First-principles data

formula; space group; theory; volume per atom [Å³ per atom]
rhombohedral Rh2PtCuAl4; No. 166; optB88-vdW; 14